Computed values

compound	system	method	remark	net magnetic moment (spin only) in charge state -1 [μ_B]	shortest interatomic distance from the H atom to a bonded neighbour, O, charge state -1 [Å]	IAO partial charge on H (charge state -1) [e]
interstitial H near SiO2 on the (0001) and (000-1) faces of 4H-SiC	3.1 Å into the amorphous SiO2 from interface 2, the C face, (000-1), of 4H-SiC against SiO2, bonded to 1 O at charge +1, bonded to 1 O at charge -1	HSE06	one site in one model; its rebonding leaves an atom further out short of a bond; the H stays a proton, with its electrons on the stack's own atoms	0.00	0.960	0.40